crystal, symmetry, case, method, remark, result
gas-phase reaction NiCp(NO) → NiCp + NO, -, -, r2SCAN+rVV10//PBE0-D3(BJ), not checked against measurements, reaction enthalpy at 298 K 382.8 kJ/mol
"SiH2I2* on NiSi(010) (Ni/Si termination, cell with b < a < c)", -, -, rev-vdW-DF2, "this method missed its lab check; some starts fell apart, so it may be short-lived", "adsorption energy E_ads (negative = bound) -1.30 eV; ΔE_f (vs. HI(g), SiH4(g), H2(g)) -2.64 eV"
W solute at the Ru(0001)∥BLG coincidence-lattice interface, -, "area per solute 0.82 nm², commensurate at 13:16 surface cells, twist angle of 13.9°, in-plane strains of -1% and -1% in the graphene", RPBE+D4, "the same calculation in r2SCAN missed its lab check; an idealized interface, with no sites tried inside the graphene", "Rice-Wang strengthening energy per solute atom (positive = strengthening, negative = embrittling), solute remaining on the Ru surface 0.12 eV"
the gas-phase dissociation Nb(OMe)2 → Nb(OMe) + OCH3, -, -, CCSD(T)//ωB97X-D3(BJ), not checked against measurements, bond dissociation energy at 0 K 5.39 eV
"free-standing GeO2(101) thin film (rutile, P42/mnm, 7 cation layers)", -, no adsorbates, LDA on r2SCAN+rVV10 geometries, not checked against measurements, specific surface energy (mean of both faces) 1.9 J/m2; total energy referenced to the bulk rutile structure (space group P42/mnm) 401.4 meV per cation; size of the vacuum-level shift from one face to the other 0.01 eV
O2Si, P3121, "α-quartz polymorph, unconfined uniaxial compression parallel to [10-10]", DFT (r2SCAN), -, minimum Christoffel stiffness over all directions and polarizations (22% strain in compression) 3.7 GPa
gas-phase ion-pair formation e⁻ + GeMe3(acac) → GeMe3⁺ + acac⁻ + e⁻, -, acac: acetylacetonato, PBE0-D3(BJ)//ωB97X-D3(BJ), not checked against measurements, reaction threshold energy from thermochemistry at 0 K 6.79 eV
gas-phase reaction SiMe3(OiPr) → SiMe3(OH) + propene, -, -, r2SCAN-D4//PBE0-D3(BJ), not checked against measurements, "H_TS − H_reactants at 298 K, single step 236.3 kJ/mol"
an isolated pair of neutral Mg and Al atoms, -, "lowest electronic state found, head-on collision, by centre-of-mass energy", scalar-relativistic CCSD(T), not checked against measurements, distance of closest approach r_0 at E = 1 eV 2.154 Å; distance of closest approach r_0 at E = 3 eV 1.898 Å; distance of closest approach r_0 at E = 10 eV 1.488 Å; distance of closest approach r_0 at E = 30 eV 1.103 Å; distance of closest approach r_0 at E = 100 eV 0.801 Å; distance of closest approach r_0 at E = 300 eV 0.588 Å
InGaZnO4 (amorphous), -, "O atom (bonded to 2 In and 1 Zn; 3.23 Å from the defect) at an O vacancy holding one H (charge +1; as H on metal; the missing O was bonded to 1 In, 1 Ga and 1 Zn; nearest metals Zn at 1.9 Å, Ga at 2.0 Å, In at 2.2 Å, Ga at 2.6 Å and Ga at 2.9 Å)", DFT (r2SCAN), such values missed their lab check; a learned potential made the glass, nuclear quadrupole coupling constant C_Q of ¹⁷O 5.70 MHz; quadrupolar asymmetry parameter η_Q 0.40
gas-phase dissociative ionization e⁻ + BMe2(OiPr) → BMe2⁺ + OiPr + 2 e⁻, -, -, PBE0-D3(BJ)//ωB97X-D3(BJ), not checked against measurements, reaction threshold energy from thermochemistry at 0 K 11.74 eV
monoclinic O2Zr, P21/c, "Vac_{O}-Ge_{Zr} pair, energetically preferred configuration in each charge state", DFT (r2SCAN), not checked against measurements, acceptor level (0/-) above E_v 3.35 eV; pressure coefficient of the energy separation from the VBM up to the (0/-1) level 12 meV/GPa; pressure coefficient of the energy separation from the (0/-1) level up to the CBM -11 meV/GPa